We ran r2SCAN+rVV10 on the reaction MoO2Cl* → MoO2* + Cl* (further dissociation; following MoO2Cl2 → MoO2Cl* + Cl*; the grafted Mo is bonded to three Rh of the surface) on uncovered Rh(111) surface (periodic surface cell, 0.99 nm²) (remark: r2SCAN+rVV10's magnetism here may be an artefact) and found that its QTAIM (Bader) charge of the reacting Rh atom at the transition state is 0.05 e, its QTAIM (Bader) charge of the reacting Mo atom at the transition state is 1.96 e and its QTAIM (Bader) charge of the reacting Cl atom at the transition state is -0.45 e.